According to HSE06, the complex formed by the H interstitial and a Ga atom occupying a Mg lattice site in rock salt magnesia (charge -1, spin 1/2, about C3v symmetry, nucleus: Mg with 6 O at 1.94 to 2.13 Å, 4.21 Å from the atom with the most spin, mean of 3 alike) (remark: this charge is never the stable one; the isotropic part lacks core polarization) has an isotropic part of the ²⁵Mg hyperfine tensor of -2.75 MHz and a ²⁵Mg axial hyperfine parameter b (A∥ = a + 2b) of -0.15 MHz.